Calculated properties

At the r2SCAN level, Ba(BrO3)2·H2O (space group #15) shows an average second-order on-site IFC of Ba atoms of 85 N/m, an average second-order on-site IFC of H atoms of 277 N/m, an average second-order on-site IFC of Br atoms of 646 N/m and an average second-order on-site IFC of O atoms of 269 N/m. According to r2SCAN, ReBaH9 (space group #63) has an average second-order on-site IFC of Ba atoms of 61 N/m, an average second-order on-site IFC of Re atoms of 1044 N/m and an average second-order on-site IFC of H atoms of 104 N/m. According to r2SCAN, BaZnPF (space group P4/nmm) has an average second-order on-site IFC of Ba atoms of 99 N/m, an average second-order on-site IFC of Zn atoms of 72 N/m, an average second-order on-site IFC of P atoms of 108 N/m and an average second-order on-site IFC of F atoms of 66 N/m. According to r2SCAN, antifluorite Na2O has an average second-order on-site IFC of Na atoms of 67 N/m and an average second-order on-site IFC of O atoms of 94 N/m. At the r2SCAN level, CoScSi (space group #62) shows an average second-order on-site IFC of Sc atoms of 143 N/m, an average second-order on-site IFC of Co atoms of 160 N/m and an average second-order on-site IFC of Si atoms of 186 N/m. According to r2SCAN, Ag2As2O7 (space group Fd-3m) has an average second-order on-site IFC of Ag atoms of 174 N/m, an average second-order on-site IFC of As atoms of 428 N/m and an average second-order on-site IFC of O atoms of 213 N/m. According to r2SCAN+U, MnTiB2O6 (space group #148) has an average second-order on-site IFC of Mn atoms of 121 N/m, an average second-order on-site IFC of Ti atoms of 341 N/m, an average second-order on-site IFC of B atoms of 597 N/m and an average second-order on-site IFC of O atoms of 328 N/m. At the r2SCAN level, AlZnPSe (space group #160) shows an average second-order on-site IFC of Zn atoms of 107 N/m, an average second-order on-site IFC of Al atoms of 171 N/m, an average second-order on-site IFC of P atoms of 192 N/m and an average second-order on-site IFC of Se atoms of 147 N/m. At the r2SCAN+rVV10 level, CuBe2GaTe4 (space group I-42m) shows an average second-order on-site IFC of Cu atoms of 83 N/m, an average second-order on-site IFC of Be atoms of 94 N/m, an average second-order on-site IFC of Ga atoms of 141 N/m and an average second-order on-site IFC of Te atoms of 142 N/m. According to r2SCAN, spinel MgY2S4 has an average second-order on-site IFC of Y atoms of 147 N/m, an average second-order on-site IFC of Mg atoms of 82 N/m and an average second-order on-site IFC of S atoms of 108 N/m. At the r2SCAN+U level, CrCoSbO6 (space group #102) shows an average second-order on-site IFC of Co atoms of 429 N/m, an average second-order on-site IFC of Cr atoms of 404 N/m, an average second-order on-site IFC of Sb atoms of 522 N/m and an average second-order on-site IFC of O atoms of 259 N/m. At the r2SCAN+U level, KFeMo2O8 (space group C2/c) shows an average second-order on-site IFC of K atoms of 36 N/m, an average second-order on-site IFC of Fe atoms of 230 N/m, an average second-order on-site IFC of Mo atoms of 976 N/m and an average second-order on-site IFC of O atoms of 260 N/m.